Simulation summary

| formula | case | theory | remark | core-level O 1s binding-energy shift (relative to its element's mean in the defect-free film) [eV] |
|---|---|---|---|---|
| amorphous InGaZnO4 | O atom (of a hydroxyl; neighbours Ga at 1.96 Å (which has 4 O), Zn at 2.03 Å (4 O), In at 2.48 Å (5 O); H at 0.983 Å; 0.98 Å from the defect) at interstitial H (charge -1; as a hydroxyl; nearest metals Zn at 2.3 Å, Ga at 2.4 Å, Zn at 2.6 Å, Ga at 2.7 Å and Zn at 2.7 Å) | HSE06 ΔSCF on r2SCAN geometries | a learned potential made the glass; the structure isn't a minimum in HSE06; it may ionize in a larger cell; metals trap two of the electrons, and in HSE06 such forms are almost never as stable as charge +1; includes a lasting rearrangement of the glass; without the cell's charged background, about 0.2 eV higher per unit of positive charge | 1.59 |